DFT results

Within DFT-r2SCAN, ZrWHfC3 (P3m1) (remark: doubtful: it includes the strain energy of another functional's geometry) is found to have a heat of formation of -0.73 eV per atom.
Within DFT-PBEsol, Au₂Cl₃Cs (Cmcm) (remark: doubtful) is found to have a harmonic average of the effective mass of holes over crystal directions of 0.856 m₀.
Within PET-MAD-S 1.6 (machine-learned potential), NbTi3Si4 (Pm) is found to have a G_Hill of 101.7 GPa, a Young's modulus (Voigt–Reuss–Hill average) of 248.7 GPa, a Voigt-Reuss-Hill Poisson ratio ν_VRH of 0.223, a longitudinal sound speed in the polycrystalline material of 7.657 km/s, a polycrystalline transverse sound velocity of 4.574 km/s and a Debye temperature derived from elastic moduli of 612.5 K.
MoNbSe₄ (Cmmm) was studied in DFT-PBE, where its V/N equals 22.6 Å³/atom.
Within DFT-PBEsol, ordered In₀.₄Ga₀.₆N (C2) ([010] axis strained uniaxially by -3%) (remark: doubtful) is found to have a mean strain normal to the load axis of 1.158 %.
Within vdW-DF, WTi3Se5TeS2 (P3m1) (+3% shear strain between [1-100] and [0001]) is found to have an electronic density of states near the Fermi level (within about 0.4 eV) of 0.367 states/eV per atom.
Li₃Nb₂O₉Ta (Cm) was studied in DFT (LDA), where its harmonic average of the effective mass of holes over crystal directions equals 1.549 m₀.
Zr2Si (I4/mcm) was studied in DFT-PBE, where its electronic density of states near the Fermi level (within about 0.2 eV) equals 0.544 states/eV per atom.